Formula  Symmetry  System  Theory  Remark  Specific surface energy [J/m^2]
Hg2La  P6/mmm, No. 191  (11-20)-oriented surface, film thickness 12.5 Å  PET-OMAD-S (machine-learned potential)  -  0.83
Mg2S4SeZn3  Imm2, No. 44  (010)-oriented surface, film thickness 7.8 Å  DFT-HSE06  -  0.49
In3Pd2Sc3  P-62m, No. 189  (10-10)-oriented surface, film thickness 6.4 Å  DFT-HSE06  doubtful: it includes the strain energy of another functional's geometry  1.51
Al6Cu5Ni  Cmmm, No. 65  (010)-oriented surface, film thickness 18.5 Å  DFT-r2SCAN  -  0.95
Ca2LaAg2Ge2  R-3m  (11-20) surface, 6.8 Å film  r²SCAN+SOC  doubtful: it includes the strain energy of another functional's geometry  0.93
Al2Au2Sr  I4/mmm, No. 139  (100)-oriented surface, film thickness 8.6 Å  DFT-r2SCAN  -  1.08
CdC4N2H4Cl2  C2/m  (100) surface, 5.8 Å film  r²SCAN+SOC  -  0.08
CaPb  P4/mmm, No. 123  (110)-oriented surface, film thickness 10.1 Å  PET-OMAD-S (machine-learned potential)  -  0.43
BiBrO2Sr  P2_1/m, No. 11  (110)-oriented surface, film thickness 10.8 Å  DFT-r2SCAN  -  0.44
Ag7In6  R-3m, No. 166  (10-11)-oriented surface, film thickness 9.6 Å  MACE-MPA-0 (machine-learned potential)  -  0.51
Pd2SnTi  I4/mmm, No. 139  (100)-oriented surface, film thickness 6.4 Å  rev-vdW-DF2  doubtful: it includes the strain energy of another functional's geometry  1.56
As2Rh2Sr  P2_1/c, No. 14  (110)-oriented surface, film thickness 7.8 Å  PET-OMAD-S (machine-learned potential)  -  0.79
LaSc5Zn4  P4/mmm, No. 123  (101)-oriented surface, film thickness 6.5 Å  DFT (LDA)  doubtful: it includes the strain energy of another functional's geometry  1.54
PdNi3  R-3m  (11-20) surface, 7.7 Å film  DFT (LDA)  doubtful: it includes the strain energy of another functional's geometry  2.74
MoNb3Ru  Cmcm, No. 63  (010)-oriented surface, film thickness 16.1 Å  DFT-HSE06  doubtful: it includes the strain energy of another functional's geometry  3.24
Bi2OSr4  I4mm, No. 107  (100)-oriented surface, film thickness 7.5 Å  DFT (LDA)  doubtful: it includes the strain energy of another functional's geometry  0.92
K2CdCl4  C2/m  (100) surface, 22.9 Å film  r²SCAN+D3(BJ)  -  0.31
Ag3CoCu2  P3m1, No. 156  (11-20)-oriented surface, film thickness 4.1 Å  PET-OMat-S (machine-learned potential)  -  1.12
Ag5Cu4  Fmm2, No. 42  (010)-oriented surface, film thickness 11.8 Å  r²SCAN+SOC  doubtful: it includes the strain energy of another functional's geometry  1.10
Sn4BiTe5  I4/m  (110) surface, 21.1 Å film  DFT-HSE06  doubtful: it includes the strain energy of another functional's geometry  0.20
RaS2  C2/c  (010) surface, 4.8 Å film  DFT-PBEsol  -  0.42
super-Cmcm InSb  -  (110)-oriented surface, film thickness 4.3 Å  r²SCAN+rVV10  doubtful: it includes the strain energy of another functional's geometry  0.57
As2LaNiRu  P4/nmm, No. 129  (100)-oriented surface, film thickness 8.5 Å  DFT-r2SCAN  -  1.27
Al3Mg2Rh  P6_3/mmc, No. 194  (10-10)-oriented surface, film thickness 13.6 Å  PET-OMat-S (machine-learned potential)  -  0.86